TiMo in No. 65 was studied in PBEsol with the coupling to phonons, where its γ equals 9.30 mJ/(mol K²).